DFT results

Rh (space group Fm-3m), in biaxial tension in (110), equal strains in the plane, free along its normal; DFT (PBEsol); average in-plane true stress at 0.8% biaxial strain: 4.81 GPa; average in-plane true stress at 2% biaxial strain: 11.4 GPa; average in-plane true stress at 4% biaxial strain: 20.6 GPa; average in-plane true stress at 6% biaxial strain: 27.7 GPa; average in-plane true stress at 8% biaxial strain: 33.0 GPa
β-Ga2O3 (space group C2/m), Ag on Ga's site, in its lowest form at each charge; HSE06 hybrid DFT (remark: the supercell may bias an open shell's anisotropy; not checked against measurements); strain derivative of the formation energy in charge state 0 under tensile biaxial strain in the (001) plane: -118 meV/%; strain derivative of the defect formation energy under uniaxial tension along [100], charge state 0: -23 meV/%
zinc-blende GeSi (space group F-43m), Mg on Si's site, ordered model, charge -2, no free-carrier scattering, 1e20 defects/cm³; PBEsol (partly with r²SCAN force constants) + T-matrix and Boltzmann transport (remark: the same calculation in r2SCAN missed its lab check on dopants that give free carriers; the change in the bonds probably reaches beyond the atoms calculated; the real, disordered material conducts heat much less well); κph at 300 K for a 20 nm phonon-boundary scattering length: 6.78 W/mK; κph at 300 K for a 100 nm phonon-boundary scattering length: 13.2 W/mK; κph at 300 K for a 1000 nm phonon-boundary scattering length: 23.1 W/mK
CH3CCH adsorbed on Ru/Si-terminated CsCl-type RuSi(110); RPBE//rev-vdW-DF2 (remark: the same calculation in rev-vdW-DF2 missed its lab check on binding energies); ΔG_ads (harmonic approximation, 200 °C, 10 Pa): 0.49 eV; ΔG_ads (harmonic approximation, 300 °C, 10 Pa): 0.76 eV; ΔG_ads (harmonic approximation, 400 °C, 10 Pa): 1.03 eV
wurtzite-structure AlN containing 8.33 at.% zinc and 8.33 at.% silicon relative to total cations, (0001)-oriented film at +1% biaxial strain, single Al40Zn4Si4N48 special quasirandom structure; r2SCAN meta-GGA (remark: not checked against measurements); vL along c at constant D: 10.44 km s⁻¹
amorphous indium gallium zinc oxide with an atomic ratio of In:Ga:Zn = 2:1:2, Zn atom (bonded to 3 O; to 4 O without the defect; 1.67 Å from the defect) at an O vacancy (charge 0; the missing O was bonded to 1 In, 1 Ga and 1 Zn; nearest metals Zn at 1.7 Å, In at 1.8 Å, Ga at 2.4 Å, Zn at 2.9 Å and In at 3.2 Å); LAK on r²SCAN geometries (remark: such values missed their lab check; a learned potential made the glass); electric quadrupole interaction constant C_Q(⁶⁷Zn): -13.7 MHz
aqueous oxidation of the Si-Si bond of SiH2(OH)-Si(SiH3)(GeH3)2 (a cluster model of SiGe) by peracetic acid, multistep oxidation in 1 M etchant with 3 extra explicit solvent waters; ωB97M-V/SMD//B3LYP-D4 (remark: this method missed its lab check); relative electronic energy of the pre-reactive complex (separated reactants set to zero): -42.3 kJ mol⁻¹; TS1 electronic energy relative to infinitely separated reactants (Si-O bond forming, H transferring): 14.6 kJ mol⁻¹; electronic energy change on forming the intermediate adduct from the isolated reactants: -4.2 kJ mol⁻¹; electronic energy of the second transition state relative to the separated reactants (Si-O forms, Si-Si breaks and O-O breaks): 8.9 kJ/mol; Eel(product complex) − Eel(separated reactants): -556.0 kJ mol⁻¹
an N vacancy near the interface of Si3N4 on the polar faces of Al0.25Ga0.75N, 3.7 Å into the amorphous Si3N4 from interface 2, the N face, (000-1), of Al0.25Ga0.75N against Si3N4, at a site bonded to 3 Si; HSE06 hybrid DFT (remark: one site in one model; a metastable level; the glass itself may hold the carrier; includes a wider rearrangement of the stack; the defect moves or rebonds away from this site; not converged with the cell's size; this method missed its lab check; includes rebonding); ΔQ between the relaxed geometries of charge states +3 and +2: 16.2 amu^½ Å